Calculated properties

O_i in an m-HfO2(010) stack between TiN(001) electrodes with 7.5 O/nm² in excess (monoclinic HfO2 side of interface 1, 8.1 Å from the outer electrode plane, sheet density 9.4×10¹³ cm⁻²) was studied in hybrid DFT (HSE06) (remark: one site in one model), where its charge state at the electrode Fermi level equals -2 e, its electron transfer to the electrode from the defect (QTAIM/Bader), number of electrons equals -0.75, its O–Hf bond length, the shortest bond of the O atom equals 2.050 angstrom and its Q_Bader(O) equals -1.34 e.